DFT results

TPSS predicts that a BiCuSeO(1 0 0) slab (P4/nmm) (9.7-Å-thick slab) (remark: doubtful) has a work function of 4.11 eV.

PBE predicts that a (11-20)-oriented surface of PtAs2 (platinum diarsenide) (P-3m1) (5.4-Å-thick slab) has a work function of 4.76 eV.

LDA gives a Sn-on-Sb substitution (Sn_Sb) (site 4 of 4) in a sheet of Sb4SSeTe4 (substitution level 1/8) (remark: doubtful) a work function of 5.57 eV.

PBE predicts that a L12 PtAu3(1 1 1) slab (7.0-Å-thick slab) has a work function of 5.37 eV.

r2SCAN predicts that the (001) surface of CoNiSi4 (C2/m) (12.9 Å film) has a work function of 5.08 eV.

HSEsol predicts that the (11-20) surface of WN2 (P-6m2) (4.3 Å film) has a work function of 3.91 eV.

PBE predicts that a (1 1 0)-oriented surface of Fe (iron) (Fm-3m) (7.2-Å-thick slab) (remark: doubtful) has a work function of 4.39 eV. Measurements on Fe (phase not stated) find a work function of 4.5 eV (single crystal, (110) face, stepped surface).

PBEsol gives the (010) surface of W2GeSi3 (Amm2) (6.9 Å film) a work function of 4.42 eV.

PBE predicts that a (1 0 0)-oriented surface of cobalt palladium germanide Co3PdGe4 (C2/m) (17.3-Å-thick slab) has a work function of 4.57 eV.

PBE+D3 gives a neutral Ga vacancy in a sheet of GaSe (36-atom cell) a work function of 5.49 eV.

PBE predicts that a (100) surface slab of PtGe2 (platinum digermanide) (~12 Å thick, outermost Ge replaced by Pb) has a work function of 4.12 eV.

PBE gives the (110) surface of Mg2AgZn (Fm-3m) (14.1 Å film) a work function of 3.98 eV.

PBEsol predicts that a C49 titanium disilicide(0 0 1) slab (Cmcm) (8.9-Å-thick slab) has a work function of 4.57 eV. In experiments on TiSi2 (Fddd), the work function is 3.95 eV.

r²SCAN+rVV10 gives a (0 0 1)-oriented surface of MgPb intermetallic (C2/m) (21.4-Å-thick slab) a work function of 4.03 eV.

PBE predicts that a (010) surface slab of iron nickel boride FeNiB2 (thickness ≈ 7 Å, indices referred to the ordered cell, Co substituted for the outermost Fe) has a work function of 4.68 eV.

PBEsol gives a γ''-Ni3Nb(1 0 0) slab (I4/mmm) (7.3-Å-thick slab) a work function of 4.61 eV.